Computed values

lanthanum scandium arsenide (LaScAs) (P4/nmm) / r²SCAN+rVV10 / avg. Im ε_inter for λ from 800 to 2500 nm 21
PtTeIBr (P2_1/m) / r²SCAN+rVV10 / b-axis hole effective mass 0.37 m0 / hole effective mass along [101] 0.40 m0 / hole effective mass at 13° from [10−1] 1.6 m0